Ca3Cu8Ga3 (#2), neutral Cu monovacancy (next to 3 Ca, 3 Cu and 4 Ga), relative to the pure elements, supercell of 28 atoms by r²SCAN+rVV10 => E_form 0.8 eV
CaCoCuGe2 (#119), neutral Ge on the Co site, relative to the pure elements, supercell of 25 atoms by BEEF-vdW (remark: doubtful: it includes the strain energy of another functional's geometry) => E_form 0.7 eV
CrPd14Ga (P4/mmm), neutral B interstitial, 32-atom cell, from the pure elements by HSE06 (remark: doubtful: it includes the strain energy of another functional's geometry) => E_form -1.4 eV
SiSn (#44), neutral Si monovacancy (site 1 of 5), Sn-rich environment, 30 atoms per supercell by vdW-DF3-opt2 (remark: doubtful: it includes the strain energy of another functional's geometry) => E_form 1.8 eV
Sr2OTe (P4/nmm), neutral O interstitial, 32-atom cell, from the pure elements by HSE06 => E_form -0.8 eV
Sc3ZnN (Imma), neutral N vacancy, 30-atom cell, from the pure elements by PBEsol => E_form 4.7 eV
Au3In4 (#12), neutral B in an interstitial position, Au-rich environment, 28 atoms per supercell by r²SCAN+SOC (remark: doubtful: it includes the strain energy of another functional's geometry) => E_form 2.7 eV
Pt7PdGe2Si6 (#6), neutral Pt self-interstitial, relative to the pure elements, supercell of 32 atoms by HSE06 (remark: doubtful: it includes the strain energy of another functional's geometry) => E_form 0.9 eV
FrRb2Br3 (#164), neutral Br monovacancy (next to 3 Fr and 3 Rb), relative to the pure elements, supercell of 24 atoms by PBEsol => E_form 4.0 eV
K6CdTe4 (#186), neutral K monovacancy (9-fold site), relative to the pure elements, supercell of 44 atoms by PBEsol => E_form 2.5 eV
Y2Ni4Ga3Si (#115), neutral Ga monovacancy (5-fold site), relative to the pure elements, supercell of 30 atoms by MACE-MPA-0 (machine-learned potential) => E_form 1.9 eV
La2Pd4ZnAl3 (#21), neutral Zn on the Al site (4-fold site), relative to the pure elements, supercell of 30 atoms by r2SCAN => E_form 0.5 eV
Ti3Ta2NbRu6 (#139), neutral Nb on the Ti site (site 1 of 2), relative to the pure elements, supercell of 24 atoms by PET-OMat-S (machine-learned potential) => E_form 1.3 eV
Ca6Pd2Ge (#157), neutral Pd monovacancy, relative to the pure elements, supercell of 27 atoms by PBEsol => E_form 1.3 eV
Mg6In8Ga (#148), neutral In monovacancy (next to 1 Ga, 7 In and 5 Mg), relative to the pure elements, supercell of 30 atoms by HSE06 (remark: doubtful: it includes the strain energy of another functional's geometry) => E_form 0.2 eV
Sr2Cu3NiAs4 (#115), neutral As monovacancy (site 2 of 3), relative to the pure elements, supercell of 30 atoms by SevenNet-0 (machine-learned potential) => E_form 0.5 eV
In6Ga2Se7S (#156), neutral In self-interstitial, relative to the pure elements, supercell of 48 atoms by LDA (remark: doubtful: it includes the strain energy of another functional's geometry) => E_form 0.8 eV
Sc2Fe3Ir (#166), neutral Sc on the Fe site, relative to the pure elements, supercell of 24 atoms by PBEsol => E_form 1.0 eV
PdNi3N (#12), neutral N monovacancy, relative to the pure elements, supercell of 30 atoms by PET-OMat-S (machine-learned potential) => E_form 0.1 eV
indium(I) sulfide (#166), neutral In monovacancy (3-fold site), In-rich environment, 24 atoms per supercell by LDA (remark: doubtful: it includes the strain energy of another functional's geometry) => E_form 0.4 eV
Ge3Si2C (#156), neutral Ge on the C site, relative to the pure elements, supercell of 54 atoms by BEEF-vdW (remark: doubtful: it includes the strain energy of another functional's geometry) => E_form -1.7 eV
indium bismuthide (#87), neutral H in an interstitial position, In-rich environment, 24 atoms per supercell by HSE06 (remark: doubtful: it includes the strain energy of another functional's geometry) => E_form 0.7 eV
Y3Zn9Al2 (#12), neutral Zn monovacancy (8-fold site), relative to the pure elements, supercell of 28 atoms by HSE06 (remark: doubtful: it includes the strain energy of another functional's geometry) => E_form 1.8 eV
calcium ferrate(IV) (#62), neutral O monovacancy (4-fold site), relative to the pure elements, supercell of 40 atoms by HSE06 (remark: doubtful: it includes the strain energy of another functional's geometry) => E_form 0.0 eV
Sn3GeO8 (#47), neutral Sn monovacancy (site 1 of 3), relative to the pure elements, supercell of 24 atoms by SevenNet-0 (machine-learned potential) => E_form 11.4 eV
Pb3SnSe3Te (#38), neutral Pb on the Sn site, relative to the pure elements, supercell of 32 atoms by MS0 (remark: doubtful: it includes the strain energy of another functional's geometry) => E_form -0.3 eV
TaNbCN (#186), neutral C monovacancy, relative to the pure elements, supercell of 32 atoms by PET-MAD-S 1.6 (machine-learned potential) => E_form 1.4 eV
Y4Ir4Ga (C2/m), neutral Ir vacancy (10-fold site), 27-atom cell, from the pure elements by BEEF-vdW (remark: doubtful: it includes the strain energy of another functional's geometry) => E_form 1.5 eV
Zr4NbN5 (#166), neutral Zr monovacancy (site 2 of 2), relative to the pure elements, supercell of 30 atoms by SevenNet-l3i5 (machine-learned potential) => E_form 2.8 eV
In3Al4As7 (#8), neutral H in an interstitial position, relative to the pure elements, supercell of 42 atoms by r2SCAN => E_form 1.7 eV
Cu3ZnAl2 (#74), neutral Al on the Zn site, relative to the pure elements, supercell of 24 atoms by LDA (remark: doubtful: it includes the strain energy of another functional's geometry) => E_form 0.1 eV
Ba3YFe2O9 (#164), neutral Ba monovacancy (site 2 of 2), relative to the pure elements, supercell of 30 atoms by r2SCAN (remark: doubtful) => E_form 8.6 eV